* Sr4Zn2Sn3N8 (P-3m1): r²SCAN+rVV10 rise of pressure for each kelvin at fixed volume and 300 K by r2SCAN 4.03 MPa/K
* thallium uranium oxide TlUO3 (Pm-3m, no. 221): r²SCAN rise of pressure for each kelvin at fixed volume and 300 K by r2SCAN 2.80 MPa/K
* Cs2GeF6 (Fm-3m, no. 225): r²SCAN+rVV10 rise of pressure for each kelvin at fixed volume and 300 K by r2SCAN 2.61 MPa/K
* lanthanum gadolinium lead carbide La4Gd2Pb2C (I4/mmm, no. 139): r²SCAN+rVV10 rise of pressure for each kelvin at fixed volume and 300 K by r2SCAN 1.70 MPa/K
* cubic K2LiAlF6: r²SCAN rise of pressure for each kelvin at fixed volume and 300 K by r2SCAN 5.16 MPa/K
* KC4N3 (R-3c, no. 167): r²SCAN rise of pressure for each kelvin at fixed volume and 300 K by r2SCAN 1.51 MPa/K